Calculated properties

Within r2SCAN+SOC, Au2Nb (001) (#139) (6.0 Å thick) is found to have a work function φ of 4.46 eV.
Within GGA-PBEsol, MgSrBa2 (110) (#99) (6.0 Å thick) is found to have a work function φ of 2.50 eV.
Within LDA, the (11-20) surface of pilsenite (Bi4Te3) (6.7 Å thick) is found to have a work function φ of 4.63 eV.
CuMgCa (100) (#57) (5.7 Å thick) was studied in r²SCAN, where its work function φ equals 2.86 eV.
The (10-10) surface of Sc3ZnAl3Ge2 (P-62m) (11.7 Å film) was studied in HISS, where its work function φ equals 3.30 eV.
Within r2SCAN+rVV10, GaZnMg4 (110) (#123) (4.6 Å thick) is found to have a work function φ of 3.65 eV.
The (11-20) surface of CoNiW2P4 (P-3m1) (8.2 Å film) was studied in HSE06, where its work function φ equals 5.00 eV.
Within GGA-PBEsol, the (10-10) surface of kotulskite (palladium monotelluride) (7.2 Å thick) is found to have a work function φ of 4.73 eV.
Zn2NiFe (110) (#123) (7.4 Å thick) was studied in HSE12s (remark: doubtful), where its work function φ equals 4.06 eV.
A (0001)-cut slab of AuPt2 (parent-cubic {111} orientation, with a thickness of about 14 Å) was studied in HSE06, where its work function φ equals 5.85 eV.
Within HISS, Mo2V9 (110) (#12) (11.9 Å thick) is found to have a work function φ of 4.22 eV.
CuAg4 (001) (#63) (4.0 Å thick) was studied in r²SCAN, where its work function φ equals 4.42 eV.
The (10-11) surface of Ta12Cr (R-3m) (13.8 Å film) was studied in r2SCAN+SOC, where its work function φ equals 4.15 eV.
Within LDA, the (010) surface of InGa2P2Sb (Imm2) (6.2 Å film) is found to have a work function φ of 4.86 eV.
Within GAM, Zn2MgSrGe2 (11-20) (#164) (6.4 Å thick) is found to have a work function φ of 3.82 eV.
Within GGA-PBEsol, RhLaPF (100) (#129) (3.9 Å thick) (remark: doubtful) is found to have a work function φ of 3.73 eV.